crystal  case  method  remark  quadrupole coupling C_Q of ¹⁷O [MHz]
amorphous InGaZnO4 of low density (5.24 g/cm³)  O atom (bonded to 1 In and 2 Zn; to 1 In, 1 Ga and 2 Zn without the defect; 2.89 Å from the defect) at an O vacancy holding one H (charge +1; as H on metal; the missing O was bonded to 1 In, 2 Ga and 1 Zn; nearest metals Ga at 2.0 Å, Ga at 2.0 Å, Zn at 2.1 Å, In at 2.4 Å and Zn at 3.7 Å)  HSE06 on r²SCAN geometries  such values missed their lab check; a learned potential made the glass; the structure isn't a minimum in HSE06  3.15